Calculated properties

r2SCAN on HSE06 geometries gives the vacancy–carbon complex (VN–CN) in Si2N2O (space group Cmc2_1, #36) (charge +3, spin 1/2, about C1 symmetry, nucleus: N with 3 Si at 1.64 to 1.76 Å, 2.88 Å from the atom with the most spin) (remark: in a test radical the isotropic part was over 25% off the all-electron value) an isotropic ¹⁴N hyperfine coupling a of 7.28 MHz and an axial ¹⁴N hyperfine coupling b (A∥ = a + 2b) of 2.17 MHz.
PBE0-D3(BJ)//ωB97X-D3(BJ) gives the gas-phase dissociative electron attachment e⁻ + La(SMe)3 → La(SMe)2⁻ (rearranged) + SMe (remark: not checked against measurements) a thermochemical threshold energy at 0 K of 2.96 eV.
a collision-limit estimate on r2SCAN-D4//PBE0-D3(BJ) gives the gas-phase reaction Ge(iPr)4 → Ge(iPr)3 + iPr (remark: not checked against measurements) a log10 of an upper bound on the high-pressure rate constant in s⁻¹ (200 °C) of -7.4, a log10 of an upper bound on the high-pressure rate constant in s⁻¹ (300 °C) of -2.4 and a log10 of an upper bound on the high-pressure rate constant in s⁻¹ (400 °C) of 1.1.
BEEF-vdW on rev-vdW-DF2 geometries gives an ordered monolayer of the phosphonic acid C2H7O3P (R-PO(OH)2 → RPO3H* + H*, R = ethyl, H* on a surface anion) on bare monoclinic WO3(001) (3.69 molecules per nm², 2 per cell) (remark: not checked against measurements; protons moved, so the layer isn't quite the equation's product) a reaction energy per molecule (from the uncoated surface and the gas, negative if favourable) of -1.43 eV.
LAK on r2SCAN geometries gives an O atom (neighbours Ga at 1.85 Å (which has 4 O), In at 2.06 Å (4 O), In at 2.14 Å (5 O); 2.52 Å from the defect) at an O vacancy (charge 0; the missing O was bonded to 4 In; nearest metals In at 1.8 Å, In at 2.2 Å, In at 2.3 Å, In at 2.5 Å and In at 3.7 Å) in amorphous In-Ga-Zn-O (In:Ga:Zn = 5:1:3) (remark: such values missed their lab check; a learned potential made the glass) a quadrupole coupling C_Q of ¹⁷O of 5.84 MHz and a field-gradient asymmetry η of 0.33.
r2SCAN+rVV10 gives the reaction N-SiH2I* + H → N-SiHI* + H2 (hydrogen abstraction by a radical; following N-H* + SiH2I2 → N-SiH2I* + HI; the grafted Si is bonded to one NH of the surface) on β-Si3N4(0001) surface with 6.0 NH2/nm² and 6.0 NH/nm² (1.50 nm² cell) (remark: no other adsorption site was searched) a zero-point correction to the adsorption energy before reaction of 0.02 eV.
r2SCAN+rVV10 predicts that the reaction Si-N + H2 → Si-H + H-N of one molecule with one Si-N bond in a-SiBCN (8 at.% H, Si28B24N54C8H10 supercell) (at one 1.82 Å bond picked for a low transition state, with the attacked Si bonded to 4 N, and the leaving N to 1 B and 2 Si at angles of 78° and 136° to the bond, before the molecule comes) (remark: the glass is a bond-switching model) has a Bader charge of the attacked Si of 3.07 e and a Bader charge of the leaving N of -2.29 e.
r2SCAN+rVV10 predicts that wurtzite GaN with Lu on 8.33% of the cation sites (stress-free, one quasi-random Ga44Lu4N48 cell, single domain) (remark: not checked against measurements) has an elastic constant C11 of 330 GPa, an elastic constant C12 of 137 GPa, an elastic constant C13 of 109 GPa, an elastic constant C33 of 342 GPa and an elastic constant C44 of 88 GPa.
r2SCAN+rVV10 gives one CH4 molecule in amorphous SiOCN with 11% H (modelled as Si40O40N18C10H14) (at one cell's bottleneck, in a ring of 9 Si, 6 N and 3 O atoms, centred 1.74 Å from the nearest atom of the undisturbed glass, closest contact H to H 1.84 Å) (remark: the glass is a bond-switching model) a length of the hop over the barrier of 5.2 Å, a largest net move of an atom of the glass in the hop over the barrier of 0.1 Å, a barrier of that single hop from its shallower side (at coarser settings) of 1.16 eV and a barrier of that single hop from its deeper side (at coarser settings) of 1.65 eV.
RPBE predicts that an antimony substitutional (SbIr) in face-centered cubic Ir (remark: the same calculation in PBEsol missed its lab check) has an isotropic principal value of the elastic dipole (positive if it expands the crystal) of 11.4 eV.
CCSD(T)//PBE0-D3(BJ) gives the gas-phase reaction SnH3(NiPr2) → SnH2 + HNiPr2 (remark: not checked against measurements) a reaction enthalpy at 298 K of 56.9 kJ/mol.
binary-encounter-Bethe (BEB) theory on Hartree-Fock orbitals with an ωB97M-V threshold predicts that gaseous Co(SiCl3)(CO) (name: carbonyl(trichlorosilyl)cobalt) (remark: not checked against measurements; its ionization threshold is unsure; Hartree-Fock's electronic state may differ from DFT's) has a peak total electron-impact ionization cross section of 17.5 Å² and an electron energy at the peak of the ionization cross section of 77 eV.
RPBE on r2SCAN+rVV10 geometries predicts that Na/1H-MoS2 free-standing monolayer with one S2 double vacancy, both S atoms of a column removed (one Na atom) (remark: not checked against measurements) has a barrier to pass through the sheet from where it lands of 6.52 eV.
r2SCAN+rVV10 gives the reaction Mg* + CH3SH(g) → Mg(SCH3)* + H* (on O) at a top Mg atom (originally bonded to 5 O) on clean MgO(100) slab (1.41 nm² cell) (remark: not checked against measurements) a reaction energy of the ligand's uptake of -0.54 eV.
rev-vdW-DF2 predicts that gaseous Ga(C7H9O2)3 (C7H9O2 has SMILES CC(=O)C1=C([O-])CCC1) (from the crystal with space group P21/c, 4 formula units per primitive cell, hypothetical packing copied from the Al analogue) has a dipole moment of 0.52 D and a mean Ga-O bond length of 1.985 Å.
HSE06 predicts that a Si dangling bond (backed by one Ge, one O and one Si) near the interface of HfO2/SiO2 on Si0.75Ge0.25(001) strained to Si (0.6 Å into the Si0.75Ge0.25 from interface 1, the upper (001) face of Si0.75Ge0.25 against SiO2, total charge 0, reaction: Si• + HF → Si-F + H) (remark: one path at one site in one model; the released atom ends up bonded, not free; an end point may not be fully relaxed; the reactants have a lower arrangement; not checked against measurements) has an energy of the initial state relative to the neutral dangling bond alone and HF in the gas of -0.02 eV.
PBEsol gives randomly placed O atoms on N sites in Mo2N (space group I41/amd) (3.1 per 100 lattice sites, or 9% of the N sites) (remark: the perfect host distorts too; even the perfect host changes shape in PBEsol, so it may not keep this structure) a density of 9.59 g/cm³ and a volume change from the perfect crystal with as many sites (uncertain by 0.5 points or more) of 0.1 %.
HSE06+rVV10 on r2SCAN+rVV10 geometries gives single Ga atom on freestanding pristine monolayer HfSe2 in the 1T phase (remark: the same calculation in r2SCAN+rVV10 missed its lab check) a binding energy (at its deepest site, against the free atom, positive if bound) of 2.20 eV.
ωB97M-V//ωB97X-D3(BJ) gives the gas-phase fragmentation [CH2FCF2]⁻ (weakly associated fragments) → [C2HF3]⁻ + H (parent molecule: 1,1,2-trifluoroethyl radical) (remark: not checked against measurements) a dissociation energy at 0 K of 4.60 eV.
HSE06+D3(BJ) gives a dangling bond on oxygen bridging two aluminum atoms, with hydrogen introduced, near the interface of an amorphous Al2O3 film on a single layer of WSe2 (1.5 Å into the amorphous Al2O3 from interface 1) (remark: one site in one model) a net spin moment (charge state 0) of 0.00 μB.
r2SCAN+rVV10 gives the reaction [C5H14NSi]* + AlCl3 → Cl* + [C5H14NSi]AlCl2* at a full inhibitor layer of (dimethylamino)trimethylsilane (bound by SiMe3(NMe2) → SiC5H14N* + ½ H2; 1.9 per nm²) on bare Ru(0001) (1.57 nm² cell) (remark: not checked against measurements; from a constrained structure, not a true saddle) a transition-state energy (relative to the separated reactants) of 0.37 eV and an activation barrier (from the adsorbed state) of 1.83 eV.
binary-encounter-Bethe (BEB) theory on Hartree-Fock orbitals with an ωB97M-V threshold predicts that gaseous Mo(NtBu)(NMe2)2 (name: (tert-butylimido)bis(dimethylamido)molybdenum) (remark: not checked against measurements; Hartree-Fock's electronic state may differ from DFT's; a ground state's spin is unsure) has an electron-impact ionization rate coefficient (Maxwellian electrons, kT = 2 eV) of 2.5e-15 m³/s, an electron-impact ionization rate coefficient (Maxwellian electrons, kT = 3 eV) of 1.2e-14 m³/s, an electron-impact ionization rate coefficient (Maxwellian electrons, kT = 5 eV) of 5.5e-14 m³/s and an electron-impact ionization rate coefficient (Maxwellian electrons, kT = 10 eV) of 2.5e-13 m³/s.
r2SCAN+rVV10 gives the reaction O(surface) + 2 HF(g) → 2 F(surface) + H2O(g) on fluorinated bixbyite In2O3(111) with 3.4 μ-F per nm², after each of 2.3 O per nm² was exchanged for 2 F (1.78 nm² cell) (remark: not checked against measurements; a rebuilt layer, which a real surface needn't reach) a mean reaction energy (from zero up to this coverage) of -1.56 eV and a mean reaction energy (from 1.7 per nm² up to this coverage) of -1.49 eV.
rev-vdW-DF2 gives one tungsten atom incorporated on the nickel sublattice of NiSi at 5.0 Å below the Ni/Si-terminated (010) face (axes b < a < c) a height of W above the clean surface's top atoms of -4.90 Å, a displacement of W from the lattice site of 0.19 Å, a distance from W to the nearest Si of 2.38 Å, a distance from W to the nearest Ni of 2.68 Å, a Bader charge of W of 0.03 e and a largest displacement of a host atom of 0.23 Å.